PET-OMat-S (machine-learned potential) gives PrRhNiPbSb [P4/nmm] a Voigt–Reuss–Hill shear modulus of 32.68 GPa, a VRH Young's modulus of 88.04 GPa, an elastic stiffness coefficient c11 of 133.7 GPa, an elastic stiffness coefficient c12 of 63.92 GPa, an elastic stiffness coefficient c13 of 84.56 GPa and an elastic stiffness coefficient c33 of 131.6 GPa.

DFT (r2SCAN) predicts that BaSrCa2Bi2O [I4mm] has a Voigt–Reuss–Hill shear modulus of 27.81 GPa, a VRH Young's modulus of 67.91 GPa, an elastic stiffness coefficient c11 of 83.51 GPa, an elastic stiffness coefficient c12 of 30.81 GPa and an elastic stiffness coefficient c13 of 21.16 GPa.

SevenNet-0 (machine-learned potential) predicts that CsZnInCl6 [P312] has a Voigt–Reuss–Hill shear modulus of 6.14 GPa, a VRH Young's modulus of 16.45 GPa, an elastic stiffness coefficient c11 of 33.00 GPa, an elastic stiffness coefficient c12 of 16.42 GPa, an elastic stiffness coefficient c13 of 11.68 GPa and an elastic stiffness coefficient c33 of 18.52 GPa.

PET-OMat-S (machine-learned potential) gives VCrMnGe [F-43m] a Voigt–Reuss–Hill shear modulus of 96.27 GPa, a VRH Young's modulus of 241.8 GPa, an elastic stiffness coefficient c11 of 257.4 GPa, an elastic stiffness coefficient c12 of 118.6 GPa, an elastic stiffness coefficient c44 of 119.9 GPa and a ν (Hill average) of 0.256.

PET-OMat-S (machine-learned potential) predicts that Y2Mn3NiSi4 [P-4m2] has a Voigt–Reuss–Hill shear modulus of 78.39 GPa, a VRH Young's modulus of 196.9 GPa, an elastic stiffness coefficient c11 of 212.1 GPa, an elastic stiffness coefficient c12 of 100.4 GPa, an elastic stiffness coefficient c13 of 93.57 GPa and an elastic stiffness coefficient c33 of 210.7 GPa.

PET-OMat-S (machine-learned potential) predicts that ordered Zr0.5Ti0.5FeIrIn [P-4m2] has a Voigt–Reuss–Hill shear modulus of 72.81 GPa, a VRH Young's modulus of 189.4 GPa, an elastic stiffness coefficient c11 of 266.4 GPa, an elastic stiffness coefficient c12 of 83.60 GPa, an elastic stiffness coefficient c13 of 124.7 GPa and an elastic stiffness coefficient c33 of 228.9 GPa.

MACE-MPA-0 (machine-learned potential) predicts that Co2CuPtRu2Si6 [Pm] (remark: doubtful: it relaxed to a cell whose proportions differ from the given one's by over 8%) has a Voigt–Reuss–Hill shear modulus of 27.67 GPa, a VRH Young's modulus of 77.71 GPa, a ν (Hill average) of 0.404, a longitudinal wave speed cL in a polycrystal of 4.871 km/s, a transverse acoustic velocity vT in polycrystalline form of 1.954 km/s and a Debye characteristic temperature from elastic data of 271.7 K.

PET-OMat-S (machine-learned potential) predicts that MgLuAg2 [P4/mmm] has a Voigt–Reuss–Hill shear modulus of 23.10 GPa, a VRH Young's modulus of 61.47 GPa, an elastic stiffness coefficient c11 of 73.48 GPa, an elastic stiffness coefficient c12 of 48.19 GPa, an elastic stiffness coefficient c13 of 55.56 GPa and an elastic stiffness coefficient c33 of 81.85 GPa.

PET-OMat-S (machine-learned potential) gives BaLaFeSnO6 [Pc] (remark: not the ground state) a Voigt–Reuss–Hill shear modulus of 66.95 GPa, a VRH Young's modulus of 173.6 GPa, a ν (Hill average) of 0.296, a longitudinal wave speed cL in a polycrystal of 5.902 km/s, a transverse acoustic velocity vT in polycrystalline form of 3.175 km/s and a Debye characteristic temperature from elastic data of 441.4 K.

SevenNet-0 (machine-learned potential) predicts that Sc3InO [Pm-3m] has a Voigt–Reuss–Hill shear modulus of 40.55 GPa, a VRH Young's modulus of 106.6 GPa, an elastic stiffness coefficient c11 of 171.9 GPa, an elastic stiffness coefficient c12 of 58.02 GPa, an elastic stiffness coefficient c44 of 32.21 GPa and a ν (Hill average) of 0.315.

PET-OMat-S (machine-learned potential) gives CoRh4Ni2Cu [P4mm] a Voigt–Reuss–Hill shear modulus of 89.01 GPa, a VRH Young's modulus of 229.7 GPa, an elastic stiffness coefficient c11 of 313.6 GPa, an elastic stiffness coefficient c12 of 92.66 GPa, an elastic stiffness coefficient c13 of 149.6 GPa and an elastic stiffness coefficient c33 of 231.8 GPa.

MACE-MPA-0 (machine-learned potential) predicts that YOs2GeP [I4mm] has a Voigt–Reuss–Hill shear modulus of 67.58 GPa, a VRH Young's modulus of 177.5 GPa, an elastic stiffness coefficient c11 of 268.0 GPa, an elastic stiffness coefficient c12 of 90.91 GPa, an elastic stiffness coefficient c13 of 118.8 GPa and an elastic stiffness coefficient c33 of 233.9 GPa.

rigid-ion Morse (force field) predicts that BaLi2O2 [I4_1/amd] has a Voigt–Reuss–Hill shear modulus of 19.64 GPa, a VRH Young's modulus of 51.99 GPa, an elastic stiffness coefficient c11 of 88.66 GPa, an elastic stiffness coefficient c12 of 7.18 GPa, an elastic stiffness coefficient c13 of 35.00 GPa and an elastic stiffness coefficient c33 of 133.9 GPa.

MACE-MPA-0 (machine-learned potential) gives Li2Ba7Sn2P12O40 [P-1] a Voigt–Reuss–Hill shear modulus of 21.30 GPa, a VRH Young's modulus of 53.46 GPa, a ν (Hill average) of 0.255, a longitudinal wave speed cL in a polycrystal of 4.119 km/s, a transverse acoustic velocity vT in polycrystalline form of 2.362 km/s and a Debye characteristic temperature from elastic data of 314.2 K.

MACE-MPA-0 (machine-learned potential) gives TiCr2Co9 [P4/mmm] a Voigt–Reuss–Hill shear modulus of 107.8 GPa, a VRH Young's modulus of 272.7 GPa, an elastic stiffness coefficient c11 of 284.4 GPa, an elastic stiffness coefficient c12 of 139.2 GPa, an elastic stiffness coefficient c13 of 149.2 GPa and an elastic stiffness coefficient c33 of 293.7 GPa.

EAM (force field) gives Au3Pd [I4/mmm] (on the lattice of Au3Cu) a Voigt–Reuss–Hill shear modulus of 43.32 GPa, a VRH Young's modulus of 121.4 GPa, an elastic stiffness coefficient c11 of 237.1 GPa, an elastic stiffness coefficient c12 of 189.5 GPa, an elastic stiffness coefficient c13 of 187.3 GPa and an elastic stiffness coefficient c33 of 231.2 GPa.

PET-OMat-S (machine-learned potential) predicts that In3Al2N3P2 [Cm] has a Voigt–Reuss–Hill shear modulus of 50.35 GPa, a VRH Young's modulus of 129.5 GPa, a ν (Hill average) of 0.286, an empirically estimated Vickers hardness of 7.602 GPa, a longitudinal wave speed cL in a polycrystal of 5.875 km/s and a transverse acoustic velocity vT in polycrystalline form of 3.215 km/s.

PET-OMat-S (machine-learned potential) gives Fe6GaSi [R-3m] a Voigt–Reuss–Hill shear modulus of 64.49 GPa, a VRH Young's modulus of 171.1 GPa, an elastic stiffness coefficient c11 of 300.1 GPa, an elastic stiffness coefficient c12 of 112.0 GPa, an elastic stiffness coefficient c13 of 76.66 GPa and an elastic stiffness coefficient c33 of 346.7 GPa.

PET-OMat-S (machine-learned potential) gives Zr3RuSi3 [C2/m] a Voigt–Reuss–Hill shear modulus of 85.61 GPa, a VRH Young's modulus of 216.3 GPa, a ν (Hill average) of 0.263, a longitudinal wave speed cL in a polycrystal of 6.505 km/s, a transverse acoustic velocity vT in polycrystalline form of 3.687 km/s and a Debye characteristic temperature from elastic data of 472.0 K.

SevenNet-l3i5 (machine-learned potential) predicts that Nb3Co2RuSi3 [P3m1] has a Voigt–Reuss–Hill shear modulus of 27.83 GPa, a VRH Young's modulus of 79.36 GPa, an elastic stiffness coefficient c11 of 193.7 GPa, an elastic stiffness coefficient c12 of 171.4 GPa, an elastic stiffness coefficient c13 of 161.0 GPa and an elastic stiffness coefficient c33 of 234.7 GPa.

PET-MAD-S 1.6 (machine-learned potential) predicts that Pd8Ge [I4/mmm] has a Voigt–Reuss–Hill shear modulus of 28.89 GPa, a VRH Young's modulus of 81.82 GPa, an elastic stiffness coefficient c11 of 233.2 GPa, an elastic stiffness coefficient c12 of 105.4 GPa, an elastic stiffness coefficient c13 of 152.2 GPa and an elastic stiffness coefficient c33 of 180.1 GPa.

PET-OMAD-S (machine-learned potential) predicts that Zr2N2Te [Immm] has a Voigt–Reuss–Hill shear modulus of 47.94 GPa, a VRH Young's modulus of 125.4 GPa, an energy per atom referenced to the P63/mmc structure of 59.70 meV per atom, a ν (Hill average) of 0.307, a longitudinal wave speed cL in a polycrystal of 5.429 km/s and a transverse acoustic velocity vT in polycrystalline form of 2.863 km/s.

PET-OMAD-S (machine-learned potential) gives Na2InBS4 [I-4] a Voigt–Reuss–Hill shear modulus of 12.67 GPa, a VRH Young's modulus of 34.35 GPa, an elastic stiffness coefficient c11 of 86.91 GPa, an elastic stiffness coefficient c12 of 25.10 GPa, an elastic stiffness coefficient c13 of 36.25 GPa and an elastic stiffness coefficient c33 of 34.74 GPa.

PET-OMat-S (machine-learned potential) gives Co5AgCu [I4mm] a Voigt–Reuss–Hill shear modulus of 63.84 GPa, a VRH Young's modulus of 168.5 GPa, an elastic stiffness coefficient c11 of 272.2 GPa, an elastic stiffness coefficient c12 of 70.97 GPa, an elastic stiffness coefficient c13 of 134.4 GPa and an elastic stiffness coefficient c33 of 181.5 GPa.

MACE-MPA-0 (machine-learned potential) predicts that Cs4CrGeBr12 [R-3m] has a Voigt–Reuss–Hill shear modulus of 4.62 GPa, a VRH Young's modulus of 11.82 GPa, an elastic stiffness coefficient c11 of 16.14 GPa, an elastic stiffness coefficient c12 of 6.49 GPa, an elastic stiffness coefficient c13 of 4.96 GPa and an elastic stiffness coefficient c33 of 15.03 GPa.

PET-OMat-S (machine-learned potential) predicts that RbCrTeO6 [P312] has a Voigt–Reuss–Hill shear modulus of 17.27 GPa, a VRH Young's modulus of 46.26 GPa, an elastic stiffness coefficient c11 of 130.3 GPa, an elastic stiffness coefficient c12 of 87.31 GPa, an elastic stiffness coefficient c13 of 17.03 GPa and an elastic stiffness coefficient c33 of 40.44 GPa.

PET-OMat-S (machine-learned potential) gives Cu2CdPbTe4 [I-42m] a Voigt–Reuss–Hill shear modulus of 13.38 GPa, a VRH Young's modulus of 36.26 GPa, an elastic stiffness coefficient c11 of 52.94 GPa, an elastic stiffness coefficient c12 of 35.21 GPa, an elastic stiffness coefficient c13 of 36.49 GPa and an elastic stiffness coefficient c33 of 52.70 GPa.

MACE-MPA-0 (machine-learned potential) predicts that Ti3Mo2Al [P4/mmm] has a Voigt–Reuss–Hill shear modulus of 39.93 GPa, a VRH Young's modulus of 109.6 GPa, an elastic stiffness coefficient c11 of 226.9 GPa, an elastic stiffness coefficient c12 of 116.4 GPa, an elastic stiffness coefficient c13 of 105.7 GPa and an elastic stiffness coefficient c33 of 190.8 GPa.

PET-OMat-S (machine-learned potential) gives Nb6MnMg [Pm-3] (on the lattice of Nb6MnAl) a Voigt–Reuss–Hill shear modulus of 36.22 GPa, a VRH Young's modulus of 101.4 GPa, an elastic stiffness coefficient c11 of 308.2 GPa, an elastic stiffness coefficient c12 of 98.74 GPa, an elastic stiffness coefficient c44 of 14.36 GPa and a ν (Hill average) of 0.400.

PET-OMat-S (machine-learned potential) gives Zr2CrHf2Mn [Cmcm] (on the lattice of Zr2CrTi2Mn) a Voigt–Reuss–Hill shear modulus of 37.58 GPa, a VRH Young's modulus of 105.3 GPa, a ν (Hill average) of 0.401, a longitudinal wave speed cL in a polycrystal of 4.600 km/s, a transverse acoustic velocity vT in polycrystalline form of 1.873 km/s and a Debye characteristic temperature from elastic data of 247.0 K.

PET-OMat-S (machine-learned potential) gives CrNb2AlC3 [R3m] a Voigt–Reuss–Hill shear modulus of 106.5 GPa, a VRH Young's modulus of 276.2 GPa, an elastic stiffness coefficient c11 of 399.0 GPa, an elastic stiffness coefficient c12 of 190.0 GPa, an elastic stiffness coefficient c13 of 137.9 GPa and an elastic stiffness coefficient c33 of 328.0 GPa.

SevenNet-l3i5 (machine-learned potential) predicts that Ag2Cu7 [P-31m] has a Voigt–Reuss–Hill shear modulus of 32.09 GPa, a VRH Young's modulus of 89.08 GPa, an elastic stiffness coefficient c11 of 194.9 GPa, an elastic stiffness coefficient c12 of 116.8 GPa, an elastic stiffness coefficient c13 of 92.54 GPa and an elastic stiffness coefficient c33 of 201.1 GPa.